Simulation summary

## CdTe, C at the Cd position (C_Cd)
r²SCAN+rVV10 with HSE06 band edges results
remark: such peaks were too low in GaN
emission peak if radiative (electron capture at charge +1): 0.72 eV

## bixbyite La2O3, Pb at the La position (Pb_La), at the 8a Wyckoff position with 6 O nearest neighbours, average distance 2.45 Å
r²SCAN with HSE06 band edges results
remark: such peaks were too low in GaN; this method missed its lab check on levels
emission peak if radiative (electron capture at charge +1): 1.38 eV

## tetragonal MgF2, Rh at the Mg position (Rh_Mg)
r²SCAN with HSE06 band edges results
remark: such peaks were too low in GaN
emission peak if radiative (electron capture at charge +1): 2.80 eV

## alpha-BeO, Cr in an interstitial position (Cr_i)
r²SCAN with HSE06 band edges results
remark: a lower state may be missing; an unsure finite-size correction; such peaks were too low in GaN
emission peak if radiative (hole capture at charge +1): 3.71 eV

## monoclinic Al7ScN8 (space group Cm, no. 8), Ir at the Al position (Ir_Al), ordered compound, not a random alloy, Wyckoff site 2a, 4 × N at d_avg = 1.91 Å
r²SCAN with HSE06 band edges results
remark: such peaks were too low in GaN
emission peak if radiative (electron capture at charge +1): 2.16 eV

## triclinic Ge4SeS3 (space group P-1, no. 2), Ir at the Ge position (Ir_Ge), ordered alloy, Wyckoff position 2i with 2 S and 1 Se neighbors at an average distance of 2.48 Å
r²SCAN+rVV10 with HSE06 band edges results
remark: a charge may not be stable; such peaks were too low in GaN
emission peak if radiative (electron capture at charge 0): 0.59 eV

## Al2MgO4 spinel (space group Fd-3m, no. 227), Fe in an interstitial position (Fe_i)
r²SCAN with HSE06 band edges results
remark: a lower state may be missing; such peaks were too low in GaN
emission peak if radiative (hole capture at charge +1): 3.58 eV

## InAl3As4 (space group P-43m), F on As's site, an ordered alloy
r²SCAN with HSE06 band edges results
remark: such peaks were too low in GaN
emission peak if radiative (electron capture at charge +2): 0.85 eV

## tetragonal AlInP2 (space group P-4m2, no. 115), Mo at the In position (Mo_In)
r²SCAN with HSE06 band edges results
remark: such peaks were too low in GaN
emission peak if radiative (hole capture at charge 0): 1.03 eV

## monoclinic BiSbTe3 (space group P2/m, no. 10), Ta in an interstitial position (Ta_i), chemically ordered alloy
r²SCAN+rVV10 with HSE06 band edges results
remark: an unsure finite-size correction; a lower state may be missing; a charge may not be stable; such peaks were too low in GaN; this method missed its lab check on levels
emission peak if radiative (hole capture at charge +2): 0.26 eV

## cubic BAs (space group F-43m), Ba on B's site
r²SCAN with HSE06 band edges results
remark: such peaks were too low in GaN; this method missed its lab check on levels
emission peak if radiative (hole capture at charge -1): 0.88 eV

## Al$_{2}$SbAs (space group P$\bar{4}$m2, no. 115), substitutional Bi impurity at the Al site, an ordered alloy
r²SCAN+rVV10 with HSE06 band edges results
remark: such peaks were too low in GaN
emission peak if radiative (electron capture at charge +1): 0.60 eV

## Al5Y3O12 garnet, Cr in an interstitial position (Cr_i)
r²SCAN with HSE06 band edges results
remark: a lower state may be missing; an unsure finite-size correction; such peaks were too low in GaN
emission peak if radiative (hole capture at charge +2): 1.83 eV

## cubic Zn4SeS3 (space group P-43m, no. 215), Zr at the Zn position (Zr_Zn), chemically ordered alloy
r²SCAN with HSE06 band edges results
remark: such peaks were too low in GaN
emission peak if radiative (hole capture at charge +1): 1.25 eV

## MgZn7Se8 (space group F-43m), Ni on Mg's site, an ordered alloy
r²SCAN with HSE06 band edges results
remark: such peaks were too low in GaN; this method missed its lab check on levels
emission peak if radiative (hole capture at charge -1): 1.78 eV

## c-BN, Au in an interstitial position (Au_i)
r²SCAN with HSE06 band edges results
remark: a lower state may be missing; not converged with the cell's size; the guest may have taken a host atom's site; such peaks were too low in GaN
emission peak if radiative (hole capture at charge -1): 2.50 eV